[PET-OMat-S (machine-learned potential)] PdAuIn₃ in P2/c, No. 13, 2 + 2 superlattice: G_Hill = 17.27 GPa, E_Hill = 47.68 GPa, polycrystalline Poisson's ratio ν (Hill average) = 0.380, longitudinal sound velocity vl (polycrystalline) = 3.028 km/s, transverse elastic wave velocity in the polycrystal = 1.330 km/s, Debye temperature from elastic constants = 159.5 K
[SevenNet-0 (machine-learned potential)] Nb₆TlIn in Pm3̄, No. 200, 1 + 1 superlattice: G_Hill = 36.61 GPa, E_Hill = 101.8 GPa, maximum zone-centre phonon frequency ω_max of the modelled cell = 173.1 cm-1, polycrystalline Poisson's ratio ν (Hill average) = 0.391, longitudinal sound velocity vl (polycrystalline) = 4.635 km/s, transverse elastic wave velocity in the polycrystal = 1.962 km/s
[MACE-MPA-0 (machine-learned potential)] BaSrCaMgCd₂Sb₂As₂ in Cm, No. 8, 1 + 1 superlattice: G_Hill = 21.07 GPa, E_Hill = 53.66 GPa, maximum zone-centre phonon frequency ω_max of the modelled cell = 205.9 cm-1, polycrystalline Poisson's ratio ν (Hill average) = 0.274, longitudinal sound velocity vl (polycrystalline) = 3.617 km/s, transverse elastic wave velocity in the polycrystal = 2.019 km/s
[PET-OMat-S (machine-learned potential)] K₂InGaS₄ in P1, No. 1, 2 + 2 superlattice: G_Hill = 4.65 GPa, E_Hill = 12.12 GPa, polycrystalline Poisson's ratio ν (Hill average) = 0.302, longitudinal sound velocity vl (polycrystalline) = 2.618 km/s, transverse elastic wave velocity in the polycrystal = 1.393 km/s, Debye temperature from elastic constants = 143.2 K